Calculated properties

## Cr₂ReMoO₁₂ in Pm, no. 6
rev-vdW-DF2 results
density ρ: 5.026 g/cm³
average nearest-neighbor distance: 1.735 Å
a: 3.816 Å
unit-cell edge length b: 3.631 Å
lattice parameter c: 13.79 Å
cell angle beta (conventional cell): 91.05 °

## SrMg₂FeH₈ in P-3m1, no. 164, (10-10) surface, 11.7 Å film
PBEsol results
remark: doubtful
E_vac − E_CBM: 2.35 eV

## α-SnO in P4/nmm, sheet, 4 layers
PBE+D3(BJ) results
E_vac − E_CBM: 3.92 eV
observed: SnO (P4/nmm): electron affinity 3.8 eV (printed film about 4 nm thick, UPS)

## YTi₂Ga₄ in I4/mmm, no. 139, (1 0 1) surface, 8.3 Å film
PET-OMAD-S (machine-learned potential) results
surface formation energy: 1.37 J m-2

## MoRu in P-6m2, neutral Ru-on-Mo antisite, under +1.6% of biaxial strain in the (0001) plane, 36-atom cell, Mo-rich
PBE results
remark: doubtful: it includes the strain energy of another functional's geometry
E_form: -0.70 eV

## MgAg2SiS4 in I-4, neutral Si interstitial, 32-atom cell
HSE06@PBE results
calculated widest band gap in the vicinity of the Fermi level: 1.812 eV
calculated highest occupied to lowest unoccupied eigenvalue gap: 1.812 eV

## alpha-MgH2 in P42/mnm, (001) surface, 15.0 Å film
r2SCAN results
E_vac − E_CBM: 1.72 eV

## Ta₂O₅ in Cmmm, no. 65, (0 1 0) surface, 19.7 Å film
HSE06@PBE results
calculated band gap Eg: 2.80 eV
observed: bulk Ta2O5 (phase not stated): band gap 3.9 eV

## ordered Si₀.₁₂₅Ge₀.₈₇₅ in Amm2, no. 38, carbon atom occupying a germanium lattice site (site 4 of 5), 1 in 28
LDA results
remark: doubtful: it includes the strain energy of another functional's geometry
ΔE_sub: 2.29 eV

## ordered NiGe₀.₂₅Si₀.₇₅ in R3, no. 146, silver atom occupying a nickel lattice site (next to 1 Ge, 6 Ni and 6 Si), 1 in 16
LDA results
density of states within about 0.4 eV of the Fermi energy: 0.444 states/eV per atom

## NiAgCu₂ in P4mm, no. 99, (1 1 0) surface, 5.7 Å film
r2SCAN results
density of states within about 0.2 eV of the Fermi energy: 0.646 states/eV per atom

## Sb₂SeTe₂ in R3m, no. 160, freestanding sheet, 2 layers
PBE+D3(BJ) results
remark: doubtful
ionization energy: 4.43 eV